crystal, case, functional, remark, result
"slab model of the monoclinic HfO2 (101) surface (P21/c, free-standing, 8 cation layers)", with 2 adsorbed H2O per face in a 41 Å² surface unit cell, LDA on r2SCAN+rVV10 geometries, the same calculation in r2SCAN+rVV10 missed its lab check, "surface energy (mean of both faces, relative to the crystal and free H2O at 0 K) 0.24 J/m²; energy change from the bare film (per H2O taken up, negative if favorable) -2.250 eV"
isolated slab with 8 metal-atom layers built from bulk ferroelectric Pca21 Hf0.5Zr0.5O2 in the (110) orientation, "polar c axis, alternating Hf and Zr planes, under -3% biaxial strain, clean surfaces", r2SCAN+rVV10, not checked against measurements; it may have no barrier to the lower form; only metastable, "surface energy (mean of both faces, relative to the equally strained crystal) 2.15 J/m²; energy relative to the bulk monoclinic (P21/c) phase without strain 708.5 meV per cation; energy above the lowest structure found for this film 39 meV per cation; magnitude of the difference between its faces' vacuum levels 0.01 eV"